First-principles data

transition-state theory on r2SCAN+rVV10 with PBEsol's prefactor predicts that an isolated Zn adatom at the A step of stepped Rh(111) (square microfacet) (remark: this method missed its lab check on barriers; the slab's magnetism may be an artefact) has a rate per path of hopping along the step's foot (25 °C) of 42000 s⁻¹, a rate per path of hopping along the step's foot (100 °C) of 1.7e+06 s⁻¹, a rate per path of hopping along the step's foot (250 °C) of 1.2e+08 s⁻¹ and a rate per path of hopping along the step's foot (400 °C) of 1.2e+09 s⁻¹.